Lu<sub>3</sub>Mg<sub>2</sub>GaHf<sub>2</sub>O<sub>12</sub> (100) (I4<sub>1</sub>/acd); DFT (r2SCAN); surface energy per unit area: 1.53 J/m^2
Cd2Be3Se4S (P1), (110) surface; r²SCAN+rVV10; surface energy per unit area: 0.54 J/m^2
α-MoSi2 (I4/mmm), (110) surface; DFT (r2SCAN); surface energy per unit area: 2.30 J/m^2
Zn<sub>2</sub>PdO<sub>4</sub> (110) (P4<sub>1</sub>22); DFT (r2SCAN); surface energy per unit area: 1.35 J/m^2
Rh<sub>2</sub>Ir<sub>2</sub>Si<sub>3</sub>As (100) (Pc); DFT (r2SCAN); surface energy per unit area: 1.31 J/m^2
CeZr<sub>6</sub>Sn<sub>16</sub>TcO<sub>48</sub> (111) (C2/m); DFT (r2SCAN); surface energy per unit area: 1.18 J/m^2
Ca3NTe (Pm-3m), (210) surface; DFT (r2SCAN); surface energy per unit area: 0.38 J/m^2
MgInO<sub>2</sub> (0001) (R-3m); r²SCAN+U (remark: perhaps lowered by a distortion); surface energy per unit area: 0.10 J/m^2
Tl<sub>2</sub>Mn<sub>2</sub>O<sub>7</sub> (211) (Fd-3m); DFT (r2SCAN); surface energy per unit area: 1.31 J/m^2
ZrZnGe (Pnma), (101) surface; DFT (r2SCAN); surface energy per unit area: 1.30 J/m^2
GdBi<sub>11</sub>O<sub>12</sub>(CO<sub>3</sub>)(SO<sub>3</sub>)<sub>5</sub> (-313) (P1); DFT (r2SCAN); surface energy per unit area: 0.55 J/m^2
B4As3P (Pmn21), (110) surface; DFT (r2SCAN); surface energy per unit area: 1.34 J/m^2
quicklime (11-28) (P6<sub>3</sub>/mmc); DFT (r2SCAN); surface energy per unit area: 1.16 J/m^2 [measured: CaO (Fm-3m): mean surface energy = 1.31 J/m² (296 K, total surface energy, heat of solution)]
ZnGaIr<sub>4</sub>Te<sub>4</sub> (0001) (P-3m1); DFT (r2SCAN); surface energy per unit area: 0.08 J/m^2
1T-molybdenum disulphide (01-12); r²SCAN+D4 (remark: perhaps lowered by a distortion); surface energy per unit area: 0.22 J/m^2
Ba<sub>2</sub>O (11-20) (P-3m1); r²SCAN+rVV10; surface energy per unit area: 0.28 J/m^2
Mo<sub>3</sub>Pd<sub>2</sub> (103) (I4/mmm); DFT (r2SCAN); surface energy per unit area: 2.32 J/m^2
Rh<sub>2</sub>PtGe<sub>3</sub> (011) (Pnma); DFT (r2SCAN); surface energy per unit area: 1.37 J/m^2
hexagonal C40 titanium disilicide (22-43); DFT (r2SCAN); surface energy per unit area: 1.85 J/m^2
La<sub>2</sub>NiCu<sub>2</sub> (20-1) (C2/m), non-spin-polarized; DFT (r2SCAN); surface energy per unit area: 0.86 J/m^2
Zn<sub>3</sub>In<sub>3</sub>N<sub>4</sub> (0001) (R3m); DFT (r2SCAN); surface energy per unit area: 0.35 J/m^2
Al<sub>5</sub>Si<sub>18</sub>C<sub>20</sub>PN<sub>4</sub> (100) (Pm); DFT (r2SCAN) (remark: may be polar); surface energy per unit area: 3.02 J/m^2
Li<sub>3</sub>Ti<sub>3</sub>Ta<sub>5</sub>Ir<sub>8</sub>Si<sub>8</sub> (111) (Pmm2); DFT (r2SCAN) (remark: may be polar); surface energy per unit area: 2.34 J/m^2
Cs<sub>15</sub>NaPd<sub>8</sub>I<sub>16</sub>Cl<sub>32</sub> (101) (Imm2); DFT (r2SCAN); surface energy per unit area: 0.11 J/m^2
Al<sub>2</sub>SbAs (010) (Pmn2<sub>1</sub>); r²SCAN+rVV10; surface energy per unit area: 0.77 J/m^2
Nb<sub>3</sub>Ni<sub>2</sub>Si (110) (Imma), non-spin-polarized; DFT (r2SCAN); surface energy per unit area: 2.51 J/m^2
Cs<sub>2</sub>(SH)(SeH) (Pm), (100) slab, another termination; r²SCAN+rVV10; surface energy per unit area: 0.15 J/m^2
Al<sub>2</sub>TaVN<sub>4</sub> (111) (Pmmn); DFT (r2SCAN); surface energy per unit area: 2.58 J/m^2
Zr<sub>3</sub>Ti<sub>4</sub>Al<sub>13</sub> (113) (P4/mmm); DFT (r2SCAN); surface energy per unit area: 1.57 J/m^2
Cu<sub>3</sub>Ga<sub>2</sub>W<sub>2</sub>O<sub>12</sub> (100) (Pn-3); r²SCAN+U; surface energy per unit area: 1.17 J/m^2
FeW<sub>4</sub>(N<sub>2</sub>)<sub>2</sub>(N<sub>3</sub>)<sub>22</sub>Br (010) (P1); r²SCAN+rVV10; surface energy per unit area: 0.10 J/m^2
CsRbSn2P2 (P3m1), (01-11) surface; DFT (r2SCAN) (remark: may be polar); surface energy per unit area: 0.43 J/m^2